Calculated properties

Formula	Symmetry	Case	Functional	Remark	Result
Cu₅Co₇	P3m1	-	MGGAC	-	net moment 1.1 μB/atom
Y₄CdAuZn₂	Pmm2	under biaxial strain of +1.5% in the (100) plane	r2SCAN	-	volume 24 Å³/atom
Ti2RuNiBi2	I-42d	-	HSE06	-	calculated band gap 0.7 eV
Ir7Al3	C2/m	-2% biaxial strain in the (010) plane	PBEsol	-	volume 14 Å³/atom
Nb₂MoTe₆	C2/m	-	TM	doubtful	density of states within about 0.2 eV of the Fermi level 0.343 states/eV per atom
Rb₂NbI₆	Fm3̄m	-	LDA	-	calculated band gap 0.0 eV
USnS	P4/nmm	-	HSE06	doubtful: the cells may be in different spin or electronic states, so their differences needn't come from the stated change	volume 25 Å³/atom
Ni₂AuIn	Pm3̄m	-	HSE06	-	calculated band gap 0.0 eV
GeTe₅	Cmcm	-	rev-vdW-DF2	doubtful	density of states within about 0.4 eV of the Fermi level 0.481 states/eV per atom
Ga₂Al₅P₄As₃	R3m	-	MN15	-	calculated band gap 3.1 eV
CuAl₃P₂S₂	P4̄m2	in the CuAl₃P₂Se₂ lattice	MACE-MPA-0 (machine-learned potential)	-	shear modulus (Hill average) 34.22 GPa; Young's modulus (Hill average) 85.44 GPa; elastic constant C11 120.0 GPa; elastic constant C12 15.92 GPa; elastic constant C13 40.70 GPa; elastic constant C33 77.27 GPa
FeCoC	P2/m	90° spin-spiral state	WC	-	largest spin moment on one atom 1.602 μB; energy relative to the parallel start 35.74 meV per Fe atom
YAlO₃	Pnma	biaxially strained by +1% in the (001) plane, cell otherwise fixed	r2SCAN	-	mean electron mass 1.75 m_e
CrTi₂NbN₄	Cm	parallel spins	BLYP	-	net moment 0.2 μB/atom
SbNiF₆	R3̄	-	HSE06	-	largest spin moment on one atom 1.732 μB
CaZn₇O₁₂	Im3̄	under biaxial strain of +2% in the (001) plane	vdW-DF2	-	calculated band gap 0.0 eV
BaMgAg₅P₂	P4/mmm	-	MACE-MPA-0 (machine-learned potential)	-	bulk modulus 67 GPa
AgSbSe	Pnma	-1.6% axial strain in the [001] direction	SG4	-	energy relative to the unstrained cell 0.514 meV/atom; uniaxial stress, positive in tension -0.354 GPa
Ba₄Co₄SiGe₃	I4mm	under biaxial strain of -0.5% in the (001) plane	PET-OMAD-S (machine-learned potential)	-	volume 26 Å³/atom
B11 TiAu	P4/nmm	+2% biaxial strain in the (001) plane, other dimensions held	PBEsol	-	calculated band gap 0.0 eV
In₂B₃NSb₄	R3m	-	PBEsol	-	volume 20 Å³/atom
ZnGa₂GeO₆	P6̄m2	-	r2SCAN+D3(BJ)	-	lattice constant a 3.184 Å; lattice constant c 12.17 Å; density 5.806 g/cm³; mean distance to the nearest neighbour 1.873 Å
Ca₃V₂O₈	C2/m	-	r2SCAN	-	volume 13 Å³/atom
Rb2MoOCl5	I4mm	+2% biaxial strain in the (110) plane, other dimensions held	OFR2	-	net moment 0.1 μB/atom